Calculated properties

Bi2MnScO6 [No. 15] by Boltzmann equation in r²SCAN -> share of the lattice thermal conductivity that is tunnelling between modes in r2SCAN at 300 K 21.91 %, mean width of the phonons, as a share of their frequency, in r2SCAN at 300 K 3.4 %